transition-state theory on r²SCAN+rVV10 gives chlorotrimethylsilane adsorbed on a-SiO2 (4.1 OH/nm²) (A = 1.45 nm² per cell) (remark: not checked against measurements; one patch of a glass that a learned potential made; the slab has a lower form) a k_B T² d ln k_des/dT for molecular desorption at 250 °C of 0.72 eV, a log10 of the prefactor of molecular desorption in s⁻¹ at 250 °C of 16.2, a log10(k_des/s⁻¹) for molecular desorption at 150 °C of 7.6, a log10(k_des/s⁻¹) for molecular desorption at 250 °C of 9.3, a log10(k_des/s⁻¹) for molecular desorption at 350 °C of 10.4 and a log10(k_des/s⁻¹) for molecular desorption at 450 °C of 11.2.

transition-state theory on optB88-vdW//r²SCAN+rVV10 predicts that RuO4 adsorbed on a full inhibitor layer of hexafluoroacetylacetone (enol) (bound by Hhfac + NH2* → C5HO2F6* + NH3; 1.7 per nm²) on amorphous Si3N4 film surface with NH2 and NH site densities of 4.3 and 4.3 nm⁻², respectively (A = 1.16 nm² per cell) (remark: not checked against measurements; one patch of a glass that a learned potential made; the slab has a lower form; with estimated vibrations) has a k_B T² d ln k_des/dT for molecular desorption at 250 °C of 0.45 eV, a log10(k_des/s⁻¹) for molecular desorption at 150 °C of 10.0, a log10(k_des/s⁻¹) for molecular desorption at 250 °C of 11.1 and a log10(k_des/s⁻¹) for molecular desorption at 350 °C of 11.7.